Relaxed structures from a DFT study of Si on Ga's site at the P core of the Lomer edge dislocation in GaP (F-43m)

They can include metastable forms and reference structures, such as a clean host or a free molecule. Learned potentials proposed many of the starting structures, and made any amorphous part.

The defect in the dipole's cell (Ga279P280Si, net moment 1 μB), relaxed in r2SCAN:
560
Lattice="19.1433 -19.3605 -1.9294 19.1434 19.3605 1.9258 0 0 15.4207" pbc="T T T"
Ga 19.163 -17.299 -0.002
P 17.36 -15.861 -0.002
P 21.181 -15.92 -0.002
Ga 19.655 -11.772 -0.002
Ga 23.492 -11.806 -0.002
Ga 15.905 -11.675 -0.001
Ga 12.138 -11.516 -0.001
P 25.492 -10.457 -0.002
P 21.593 -10.388 -0.002
P 10.207 -10.254 -0.001
P 14.07 -10.27 -0.001
P 17.817 -10.34 -0.001
Ga 8.296 -6.413 0
Ga 12.12 -6.413 -0.001
Ga 15.87 -6.314 -0.001
Ga 19.592 -6.222 -0.002
Ga 23.452 -6.206 -0.002
Ga 27.381 -6.126 -0.001
Ga 31.325 -6.127 -0.002
P 10.208 -5.16 -0.001
P 6.461 -5.023 0
P 13.956 -5.024 -0.001
P 17.656 -4.843 -0.002
P 21.469 -4.827 -0.002
P 25.358 -4.768 -0.002
P 33.349 -4.773 -0.003
P 29.353 -4.657 -0.001
Ga 8.998 -1.188 -0.001
Ga 11.42 -1.189 0
Ga 5.327 -0.79 0
Ga 15.091 -0.79 -0.001
Ga 1.473 -0.713 0.001
Ga 18.948 -0.713 0
Ga 22.831 -0.666 -0.001
Ga 35.879 -0.669 -0.001
Ga 26.766 -0.558 0.013
Ga 31.939 -0.582 -0.009
P 18.792 -18.647 1.926
Ga 21.395 -14.553 1.925
Ga 17.583 -14.507 1.926
P 23.405 -13.202 1.925
P 19.542 -13.138 1.927
P 15.828 -13.001 1.925
Ga 10.207 -8.962 1.927
Ga 14.064 -8.974 1.925
Ga 17.822 -8.999 1.926
Ga 21.599 -8.997 1.925
Ga 25.485 -9.026 1.925
P 8.273 -7.704 1.927
P 12.141 -7.704 1.926
P 15.943 -7.631 1.926
P 19.689 -7.592 1.926
P 23.532 -7.611 1.925
P 27.418 -7.565 1.925
Ga 10.208 -3.88 1.927
Ga 6.579 -3.715 1.927
Ga 13.839 -3.716 1.927
Ga 17.465 -3.484 1.926
Ga 21.286 -3.451 1.926
Ga 25.225 -3.369 1.925
Ga 33.483 -3.375 1.925
Ga 29.361 -3.222 1.925
P 8.453 -2.427 1.927
P 11.965 -2.428 1.927
P 4.92 -2.128 1.928
P 15.497 -2.128 1.926
P 19.284 -2.066 1.926
P 23.144 -2.03 1.925
P 35.561 -2.034 1.924
P 27.151 -1.92 1.925
P 31.559 -1.926 1.925
Ga 7.859 1.832 1.927
Ga 12.559 1.832 1.927
Ga 3.884 2.014 1.928
Ga 16.537 2.013 1.926
Ga 20.406 2.064 1.926
Ga 24.194 2.124 1.926
Ga 34.522 2.122 1.924
Si 27.632 2.509 1.925
Ga 30.99 2.517 1.925
P 10.209 2.984 1.927
P 5.989 3.331 1.927
P 14.43 3.329 1.927
P 18.384 3.441 1.926
P 22.212 3.504 1.926
P 25.787 3.792 1.926
P 32.912 3.759 1.925
P 29.262 4.011 1.925
Ga 8.269 7.415 1.927
Ga 12.147 7.414 1.927
Ga 16.066 7.554 1.926
Ga 19.902 7.589 1.926
Ga 23.648 7.693 1.925
Ga 27.411 7.859 1.925
P 10.208 8.881 1.927
P 14.067 8.902 1.926
P 17.965 8.972 1.927
P 21.737 9.025 1.926
P 25.479 9.101 1.925
Ga 19.967 13.139 1.926
Ga 23.688 13.051 1.925
Ga 16.11 13.151 1.926
P 18.091 14.533 1.926
P 21.902 14.52 1.926
Ga 12.131 -11.531 3.841
P 14.063 -10.278 3.846
Ga 35.879 -0.669 3.85
Ga 26.766 -0.558 3.837
P 34.056 0.786 3.846
P 28.233 1.319 3.819
Ga 29.324 5.325 3.843
P 31.258 6.537 3.834
Ga 19.171 -17.301 3.854
P 17.366 -15.869 3.853
P 21.185 -15.92 3.853
Ga 19.656 -11.771 3.854
Ga 23.492 -11.805 3.853
Ga 15.904 -11.675 3.852
P 25.492 -10.457 3.853
P 21.593 -10.387 3.853
P 10.208 -10.256 3.853
P 17.816 -10.34 3.853
Ga 8.296 -6.414 3.855
Ga 12.12 -6.414 3.854
Ga 15.87 -6.314 3.853
Ga 19.593 -6.222 3.853
Ga 23.452 -6.206 3.853
Ga 27.381 -6.126 3.851
Ga 31.325 -6.128 3.852
P 10.208 -5.16 3.854
P 6.461 -5.023 3.855
P 13.956 -5.025 3.854
P 17.656 -4.843 3.853
P 21.47 -4.827 3.853
P 25.358 -4.768 3.852
P 33.349 -4.773 3.853
P 29.353 -4.657 3.851
Ga 8.998 -1.188 3.855
Ga 11.42 -1.19 3.855
Ga 5.327 -0.79 3.855
Ga 15.091 -0.79 3.854
Ga 1.473 -0.713 3.855
Ga 18.947 -0.714 3.853
Ga 22.831 -0.666 3.853
Ga 31.939 -0.582 3.859
P 7.428 0.516 3.855
P 12.99 0.515 3.854
P 3.522 0.667 3.855
P 16.897 0.666 3.854
P 20.773 0.714 3.853
P 24.659 0.791 3.851
P 30.477 1.272 3.879
Ga 10.208 4.45 3.854
Ga 6.151 4.714 3.855
Ga 14.265 4.713 3.854
Ga 18.162 4.807 3.854
Ga 21.97 4.855 3.856
Ga 25.657 5.112 3.869
Ga 33.037 5.081 3.85
P 8.248 5.969 3.855
P 12.168 5.968 3.854
P 16.153 6.158 3.854
P 20.014 6.223 3.855
P 23.715 6.369 3.854
P 27.421 6.574 3.851
Ga 10.209 10.326 3.854
Ga 14.075 10.334 3.854
Ga 17.961 10.362 3.854
Ga 21.735 10.366 3.853
Ga 25.49 10.394 3.854
P 16.029 11.747 3.854
P 23.612 11.736 3.853
P 12.143 11.795 3.854
P 19.868 11.77 3.854
Ga 18.276 15.907 3.854
Ga 22.095 15.878 3.854
P 20.276 17.296 3.853
P 18.789 -18.648 5.781
Ga 21.397 -14.553 5.781
Ga 17.585 -14.508 5.781
P 23.406 -13.202 5.781
P 19.544 -13.139 5.781
P 15.836 -12.997 5.782
Ga 10.209 -8.966 5.782
Ga 14.062 -8.979 5.775
Ga 17.822 -8.999 5.78
Ga 21.599 -8.997 5.781
Ga 25.485 -9.025 5.78
P 8.274 -7.706 5.782
P 12.142 -7.706 5.781
P 15.941 -7.634 5.778
P 19.689 -7.592 5.78
P 23.532 -7.611 5.78
P 27.418 -7.563 5.78
Ga 10.209 -3.881 5.782
Ga 6.579 -3.715 5.782
Ga 13.839 -3.716 5.782
Ga 17.465 -3.485 5.781
Ga 21.288 -3.45 5.78
Ga 25.234 -3.362 5.775
Ga 33.481 -3.375 5.782
Ga 29.356 -3.225 5.78
P 8.453 -2.428 5.782
P 11.965 -2.429 5.782
P 4.92 -2.128 5.783
P 15.498 -2.129 5.781
P 19.285 -2.066 5.78
P 23.149 -2.03 5.779
P 35.559 -2.032 5.778
P 27.164 -1.908 5.769
P 31.552 -1.934 5.782
Ga 7.86 1.832 5.782
Ga 12.556 1.831 5.782
Ga 3.887 2.013 5.783
Ga 16.53 2.012 5.781
Ga 20.388 2.058 5.781
Ga 24.17 2.118 5.783
Ga 34.529 2.116 5.778
Ga 27.7 2.578 5.781
Ga 31.002 2.568 5.783
P 10.208 2.984 5.782
P 5.99 3.331 5.782
P 14.426 3.329 5.782
P 18.374 3.44 5.781
P 22.191 3.493 5.782
P 25.755 3.772 5.781
P 32.944 3.767 5.782
P 29.353 4.115 5.786
Ga 8.269 7.415 5.782
Ga 12.147 7.414 5.782
Ga 16.066 7.554 5.782
Ga 19.901 7.59 5.782
Ga 23.647 7.693 5.784
Ga 27.415 7.854 5.783
P 10.208 8.881 5.782
P 14.067 8.902 5.782
P 17.965 8.972 5.782
P 21.736 9.027 5.782
P 25.482 9.097 5.78
Ga 19.967 13.139 5.782
Ga 23.688 13.052 5.781
Ga 16.11 13.151 5.782
P 18.091 14.533 5.782
P 21.902 14.52 5.781
Ga 19.17 -17.302 7.709
P 17.366 -15.868 7.709
P 21.184 -15.92 7.708
Ga 19.657 -11.771 7.709
Ga 23.493 -11.805 7.708
Ga 15.909 -11.672 7.709
Ga 12.145 -11.51 7.709
P 25.492 -10.457 7.708
P 21.594 -10.387 7.709
P 10.208 -10.257 7.71
P 14.076 -10.265 7.709
P 17.82 -10.337 7.709
Ga 8.297 -6.415 7.71
Ga 12.121 -6.416 7.709
Ga 15.867 -6.318 7.709
Ga 19.592 -6.222 7.708
Ga 23.453 -6.204 7.706
Ga 27.381 -6.127 7.709
Ga 31.324 -6.129 7.709
P 10.209 -5.162 7.709
P 6.462 -5.024 7.71
P 13.956 -5.026 7.709
P 17.654 -4.846 7.708
P 21.469 -4.826 7.707
P 25.36 -4.765 7.704
P 33.349 -4.774 7.709
P 29.352 -4.66 7.709
Ga 8.998 -1.189 7.71
Ga 11.419 -1.19 7.71
Ga 5.325 -0.79 7.71
Ga 15.09 -0.791 7.709
Ga 1.47 -0.714 7.71
Ga 18.945 -0.716 7.709
Ga 22.831 -0.669 7.708
Ga 35.872 -0.67 7.707
Ga 26.781 -0.576 7.707
Ga 31.922 -0.578 7.705
P 7.427 0.515 7.71
P 12.989 0.515 7.709
P 3.52 0.666 7.71
P 16.895 0.666 7.709
P 20.77 0.712 7.709
P 24.656 0.787 7.71
P 34.046 0.785 7.707
P 28.231 1.29 7.699
P 30.468 1.289 7.706
Ga 10.208 4.45 7.71
Ga 6.152 4.714 7.71
Ga 14.264 4.713 7.709
Ga 18.161 4.807 7.709
Ga 21.972 4.854 7.709
Ga 25.657 5.093 7.711
Ga 33.044 5.089 7.709
Ga 29.349 5.363 7.714
P 8.248 5.969 7.71
P 12.168 5.969 7.709
P 16.152 6.158 7.709
P 20.014 6.222 7.709
P 23.72 6.366 7.708
P 27.418 6.569 7.709
P 31.282 6.565 7.707
Ga 10.208 10.326 7.709
Ga 14.075 10.334 7.709
Ga 17.961 10.362 7.71
Ga 21.735 10.366 7.709
Ga 25.491 10.392 7.708
P 16.029 11.747 7.71
P 23.613 11.735 7.708
P 12.142 11.796 7.709
P 19.868 11.771 7.71
Ga 18.274 15.909 7.709
Ga 22.095 15.878 7.709
P 20.275 17.296 7.708
P 18.789 -18.648 9.636
Ga 21.397 -14.553 9.636
Ga 17.585 -14.508 9.636
P 23.406 -13.201 9.636
P 19.544 -13.139 9.636
P 15.836 -12.997 9.636
Ga 10.209 -8.965 9.637
Ga 14.062 -8.979 9.643
Ga 17.822 -8.998 9.638
Ga 21.6 -8.995 9.636
Ga 25.484 -9.025 9.636
P 8.274 -7.706 9.638
P 12.142 -7.706 9.638
P 15.942 -7.633 9.64
P 19.689 -7.591 9.637
P 23.533 -7.608 9.636
P 27.417 -7.565 9.636
Ga 10.208 -3.881 9.637
Ga 6.579 -3.715 9.637
Ga 13.838 -3.717 9.637
Ga 17.464 -3.486 9.636
Ga 21.286 -3.452 9.636
Ga 25.226 -3.371 9.635
Ga 33.481 -3.374 9.635
Ga 29.355 -3.227 9.635
P 8.453 -2.428 9.637
P 11.964 -2.429 9.637
P 4.92 -2.128 9.638
P 15.496 -2.129 9.636
P 19.283 -2.067 9.636
P 23.145 -2.032 9.636
P 35.559 -2.033 9.635
P 27.154 -1.926 9.635
P 31.552 -1.928 9.635
Ga 7.859 1.832 9.637
Ga 12.556 1.831 9.637
Ga 3.886 2.013 9.638
Ga 16.529 2.012 9.636
Ga 20.387 2.058 9.636
Ga 24.169 2.12 9.636
Ga 34.529 2.117 9.635
Ga 27.694 2.564 9.635
Ga 30.999 2.564 9.635
P 10.208 2.984 9.637
P 5.99 3.33 9.637
P 14.425 3.329 9.637
P 18.373 3.44 9.637
P 22.189 3.494 9.636
P 25.756 3.769 9.635
P 32.941 3.766 9.635
P 29.347 4.109 9.635
Ga 8.269 7.415 9.637
Ga 12.147 7.414 9.637
Ga 16.066 7.554 9.637
Ga 19.902 7.589 9.636
Ga 23.649 7.691 9.636
Ga 27.412 7.854 9.636
P 10.208 8.881 9.637
P 14.067 8.902 9.637
P 17.965 8.971 9.637
P 21.738 9.024 9.636
P 25.481 9.099 9.636
Ga 19.967 13.14 9.637
Ga 23.689 13.051 9.636
Ga 16.11 13.151 9.638
P 18.09 14.534 9.637
P 21.902 14.52 9.636
Ga 19.171 -17.301 11.564
P 17.366 -15.869 11.564
P 21.185 -15.92 11.563
Ga 19.656 -11.771 11.563
Ga 23.492 -11.805 11.563
Ga 15.904 -11.675 11.566
Ga 12.131 -11.53 11.577
P 25.492 -10.457 11.563
P 21.593 -10.387 11.563
P 10.208 -10.256 11.566
P 14.064 -10.278 11.572
P 17.816 -10.34 11.565
Ga 8.296 -6.413 11.565
Ga 12.12 -6.414 11.565
Ga 15.87 -6.313 11.565
Ga 19.593 -6.221 11.564
Ga 23.454 -6.204 11.565
Ga 27.381 -6.127 11.562
Ga 31.324 -6.129 11.562
P 10.208 -5.16 11.565
P 6.461 -5.023 11.565
P 13.956 -5.024 11.565
P 17.656 -4.843 11.564
P 21.47 -4.826 11.565
P 25.36 -4.765 11.566
P 33.349 -4.774 11.562
P 29.352 -4.66 11.562
Ga 8.998 -1.189 11.564
Ga 11.419 -1.19 11.565
Ga 5.325 -0.79 11.565
Ga 15.09 -0.791 11.564
Ga 1.47 -0.714 11.566
Ga 18.945 -0.716 11.564
Ga 22.831 -0.669 11.564
Ga 35.872 -0.67 11.563
Ga 26.781 -0.576 11.564
Ga 31.922 -0.579 11.565
P 7.427 0.515 11.565
P 12.989 0.515 11.564
P 3.52 0.666 11.566
P 16.895 0.666 11.564
P 20.77 0.712 11.563
P 24.656 0.787 11.562
P 34.046 0.785 11.562
P 28.231 1.29 11.571
P 30.468 1.288 11.565
Ga 10.208 4.45 11.565
Ga 6.152 4.714 11.565
Ga 14.264 4.713 11.565
Ga 18.161 4.807 11.564
Ga 21.972 4.854 11.563
Ga 25.657 5.093 11.56
Ga 33.044 5.089 11.561
Ga 29.349 5.362 11.556
P 8.248 5.969 11.565
P 12.168 5.969 11.565
P 16.152 6.158 11.565
P 20.014 6.222 11.564
P 23.72 6.366 11.563
P 27.418 6.569 11.563
P 31.282 6.565 11.563
Ga 10.208 10.326 11.565
Ga 14.075 10.333 11.565
Ga 17.961 10.362 11.564
Ga 21.735 10.366 11.563
Ga 25.491 10.392 11.564
P 16.029 11.746 11.564
P 23.613 11.735 11.564
P 12.143 11.794 11.565
P 19.868 11.771 11.564
Ga 18.274 15.908 11.564
Ga 22.095 15.878 11.564
P 20.275 17.296 11.564
P 18.792 -18.647 13.492
Ga 21.395 -14.553 13.491
Ga 17.583 -14.506 13.491
P 23.405 -13.202 13.491
P 19.542 -13.138 13.49
P 15.828 -13.001 13.493
Ga 10.207 -8.962 13.492
Ga 14.064 -8.974 13.493
Ga 17.822 -8.999 13.492
Ga 21.599 -8.997 13.491
Ga 25.485 -9.025 13.491
P 8.273 -7.704 13.492
P 12.141 -7.704 13.492
P 15.943 -7.631 13.492
P 19.689 -7.592 13.492
P 23.531 -7.611 13.491
P 27.418 -7.563 13.491
Ga 10.208 -3.88 13.492
Ga 6.579 -3.714 13.492
Ga 13.839 -3.716 13.492
Ga 17.466 -3.484 13.492
Ga 21.289 -3.45 13.492
Ga 25.234 -3.362 13.495
Ga 33.481 -3.375 13.489
Ga 29.356 -3.225 13.49
P 8.453 -2.427 13.492
P 11.965 -2.428 13.493
P 4.92 -2.128 13.493
P 15.498 -2.128 13.492
P 19.286 -2.065 13.493
P 23.149 -2.03 13.493
P 35.559 -2.032 13.491
P 27.164 -1.908 13.501
P 31.552 -1.934 13.488
Ga 7.86 1.832 13.492
Ga 12.556 1.831 13.492
Ga 3.887 2.013 13.493
Ga 16.53 2.012 13.491
Ga 20.388 2.058 13.491
Ga 24.17 2.118 13.489
Ga 34.529 2.116 13.492
Ga 27.699 2.578 13.49
Ga 31.002 2.568 13.487
P 10.208 2.984 13.492
P 5.99 3.33 13.493
P 14.426 3.329 13.492
P 18.374 3.44 13.492
P 22.191 3.493 13.491
P 25.755 3.771 13.49
P 32.944 3.767 13.488
P 29.353 4.115 13.484
Ga 8.268 7.415 13.493
Ga 12.147 7.414 13.492
Ga 16.066 7.554 13.492
Ga 19.901 7.59 13.49
Ga 23.647 7.693 13.488
Ga 27.415 7.854 13.488
P 10.208 8.881 13.493
P 14.067 8.902 13.493
P 17.965 8.972 13.492
P 21.736 9.026 13.491
P 25.482 9.097 13.492
Ga 19.967 13.14 13.492
Ga 23.688 13.052 13.491
Ga 16.111 13.15 13.491
P 18.091 14.533 13.492
P 21.902 14.52 13.492
P 7.427 0.516 15.42
P 12.99 0.515 15.42
P 3.522 0.667 15.421
P 16.897 0.666 15.419
P 20.773 0.715 15.42
P 24.659 0.791 15.421
P 34.056 0.786 15.423
P 30.477 1.271 15.391
Ga 10.208 4.45 15.42
Ga 6.151 4.714 15.42
Ga 14.265 4.713 15.42
Ga 18.162 4.807 15.42
Ga 21.97 4.855 15.416
Ga 25.657 5.111 15.402
Ga 33.037 5.081 15.42
Ga 29.324 5.325 15.427
P 8.248 5.969 15.42
P 12.168 5.968 15.42
P 16.153 6.158 15.42
P 20.014 6.223 15.418
P 23.715 6.369 15.417
P 31.258 6.537 15.436
P 27.421 6.574 15.421
Ga 10.208 10.326 15.42
Ga 14.075 10.334 15.42
Ga 17.961 10.362 15.42
Ga 21.735 10.366 15.418
Ga 25.49 10.394 15.418
P 16.029 11.746 15.42
P 23.612 11.736 15.418
P 12.142 11.796 15.42
P 19.868 11.77 15.419
Ga 18.274 15.909 15.419
Ga 22.095 15.878 15.419
P 20.275 17.296 15.42
P 28.233 1.319 15.451
